First-principles data

1. AsAuTe$_4$(0 1 0) slab (space group C2/m, monoclinic), film 4.2 angstroms in thickness: BLYP work function Φ 3.73 eV
2. Hf2PdSi2 (space group P4/mbm), Ti substituting for Hf, 1 in 12: DFT (PBEsol) DOS within ~0.4 eV of E$_F$ 0.370 states/eV per atom
3. tetragonal spinel O$_4$V$_2$Zn, Ru at the vanadium position (Ru$_{V}$), 1-in-8 replacement: DFT (PBEsol) DOS within ~0.4 eV of E$_F$ 0.609 states/eV per atom, spin polarisation of the electronic states near the Fermi level 8.52 %, M$_{tot}$ per cell 1.367 Bohr magnetons, largest local spin magnetic moment μ$_{spin}$ 1.462 Bohr magnetons
4. Al2S3 (space group I41md), neutral Al vacancy, 40-atom cell: PBEsol+SOC M$_{tot}$ per cell 1.001 Bohr magnetons, largest local spin magnetic moment μ$_{spin}$ 0.284 Bohr magnetons, largest magnitude of the atomic orbital moment μ$_L$ 0.000 Bohr magnetons
5. Mn$_2$TiSe$_4$ (manganese titanium selenide) (space group Cm, monoclinic): r2SCAN meta-GGA magnetization M 1.43 μB per atom
6. theta-Al$_2$O$_3$ (space group C2/m, monoclinic), Ge at the Al position (GeAl) (4-fold site), 1-in-24 replacement: PBEsol+D3 M$_{tot}$ per cell 1 Bohr magnetons, largest local spin magnetic moment μ$_{spin}$ 0.342 Bohr magnetons
7. Ni$_7$In$_3$ intermetallic (space group C2/m, monoclinic), (0 1 0)-oriented surface, film 7.6 angstroms in thickness: DFT (PBEsol) DOS within ~0.2 eV of E$_F$ 1.069 states/eV per atom
8. Au2Ag3Zn6 (space group C2/m): HSE06 hybrid DFT (remark: doubtful) DOS within ~0.4 eV of E$_F$ 0.259 states/eV per atom
9. Hf$_2$Ti$_3$N$_4$ (hafnium titanium nitride) (space group P$\bar{3}$m1, trigonal), O at the N position (ON) (site 2 of 2), 1-in-16 replacement: HSE12 DOS within ~0.4 eV of E$_F$ 0.260 states/eV per atom
10. B$_2$GaLuNO$_5$ (space group P1, triclinic), distant pair: vdW-DF-C09 (remark: doubtful: it includes the strain energy of another functional's geometry) defect pairing energy (negative when pairing is favourable) -0.022 eV
11. Ca$_4$O$_{13}$STa$_4$ (space group Pmm2, orthorhombic), mid pair: DFT (PBEsol) defect pairing energy (negative when pairing is favourable) -2.051 eV
12. BiCaIO$_2$ (space group Cmcm, orthorhombic), N at the O position (NO), 1-in-12 replacement: r2SCAN+D3(BJ)-ATM calculated widest band gap in the vicinity of the Fermi level 2.148 eV, calculated gap between the highest occupied and lowest unoccupied levels 0.896 eV
13. ordered In$_{0.75}$Ga$_{0.125}$Al$_{0.125}$N (space group Cm, monoclinic), neutral N vacancy (VN) (site 4 of 8), 32-atom simulation cell: r2SCAN meta-GGA (remark: doubtful) M$_{tot}$ per cell 0.338 Bohr magnetons, largest local spin magnetic moment μ$_{spin}$ 0.021 Bohr magnetons
14. LaPt$_4$Ag intermetallic (space group F$\bar{4}$3m, cubic), Au at the Ag position (AuAg), 1-in-4 replacement: r2SCAN+D3(BJ)-ATM+SOC substitution energy 0.03 eV
15. AsSc$_4$Te$_3$ (space group Cmmm, orthorhombic): BEEF-vdW DOS within ~0.4 eV of E$_F$ 0.614 states/eV per atom
16. HfNb$_2$P (hafnium niobium phosphide) (space group Cmcm, orthorhombic), (0 1 0)-oriented surface, film 9.8 angstroms in thickness: r2SCAN+SOC work function Φ 3.78 eV
17. Sc$_4$Ag$_2$ZnAl intermetallic (space group R$\bar{3}$m, rhombohedral), neutral Al vacancy (VAl), 32-atom supercell, referenced to the pure elements: r2SCAN meta-GGA formation energy E$_f$ 1.99 eV
18. Ni$_3$CuAl$_3$ intermetallic (space group R3m, rhombohedral), (11$\bar{2}$0)-oriented surface, film 5.3 angstroms in thickness: DFT-LDA magnetization M 0.12 μB per atom
19. Li$_4$SrBi$_2$ intermetallic (space group R$\bar{3}$m, rhombohedral), neutral Li vacancy (VLi) (6-fold site), 49-atom supercell, referenced to the pure elements: DFT-LDA (remark: doubtful: it includes the strain energy of another functional's geometry) formation energy E$_f$ 1.35 eV
20. GeO$_4$Zr (space group I4$_1$/a, tetragonal), Mn at the Ge position (MnGe), dopant: Mn, 12.5%: DFT (PBEsol) M$_{tot}$ per cell 3 Bohr magnetons, largest local spin magnetic moment μ$_{spin}$ 2.364 Bohr magnetons
21. ordered Hf$_{0.5}$Ti$_{0.5}$Zn (space group P4/mmm, tetragonal), neutral Ti on the Zn site (TiZn), 32-atom simulation cell: r2SCAN meta-GGA (remark: doubtful: the moment doesn't fit the electron count, so bands are partly filled on this k-mesh) M$_{tot}$ per cell 1.762 Bohr magnetons, largest local spin magnetic moment μ$_{spin}$ 1.416 Bohr magnetons
22. NiCu$_3$Al$_6$ intermetallic (space group P3m1, trigonal), neutral Cu vacancy (VCu) (site 3 of 3), 30-atom simulation cell: HSE06 hybrid DFT DOS within ~0.4 eV of E$_F$ 0.195 states/eV per atom
23. Ba$_2$GaBi$_5$ intermetallic (space group I4mm, tetragonal), Sn at the Bi position (SnBi) (12-fold site), 1-in-20 replacement: DFT (PBEsol) (remark: doubtful) DOS within ~0.4 eV of E$_F$ 0.476 states/eV per atom
24. Zr$_4$NiGe (zirconium nickel germanide) (space group I422, tetragonal), Sb at the Ge position (SbGe), 1-in-4 replacement: r2SCAN+SOC (remark: doubtful: it includes the strain energy of another functional's geometry) substitution energy 0.33 eV
25. InBiTe2 (space group R3m): DFT (PBEsol) average volume per atom 33.1 Å³/atom
26. HfMoSi (hafnium molybdenum silicide) (space group P31m, trigonal), W at the Mo position (WMo), 1-in-9 replacement: PET-OMAD-S (machine-learned potential) substitution energy 0.33 eV
27. LaIrAl intermetallic, (010)-oriented film, about 8 Å thick, orientation given in the ordered crystal's axes, with indium in place of the outermost aluminum: DFT (PBEsol) average nearest-neighbor distance ⟨d$_{NN}$⟩ 2.659 angstrom, z$_{max}$ − z$_{min}$ of the atomic positions 6.997 angstrom, nearest-neighbor distance between a substituted site and the rest of the film 2.720 angstrom
28. Zr$_2$Co$_2$Al intermetallic (space group Immm, orthorhombic): SevenNet-l3i5 (machine-learned potential) formation enthalpy -0.50 eV per atom
29. PbSeTeZn (space group P3m1, trigonal), freestanding sheet, 2-layer: rVV10 (remark: doubtful) ionization potential 5.45 eV
30. MoIr$_3$Al$_2$ intermetallic (space group P4/mmm, tetragonal), (1 1 0)-oriented surface, film 8.1 angstroms in thickness: r2SCAN meta-GGA DOS within ~0.2 eV of E$_F$ 0.626 states/eV per atom
31. Mn$_3$Cr$_8$Si$_5$ (manganese chromium silicide) (space group Pm$\bar{3}$m, cubic): HSE06 hybrid DFT (remark: doubtful) formation enthalpy 0.28 eV per atom
32. ordered K$_{1.5}$Na$_{0.5}$FeO$_4$ (space group P$\bar{3}$m1, trigonal), Rh at the Fe position (RhFe), 1-in-6 replacement: r2SCAN meta-GGA M$_{tot}$ per cell 11 Bohr magnetons, largest local spin magnetic moment μ$_{spin}$ 1.339 Bohr magnetons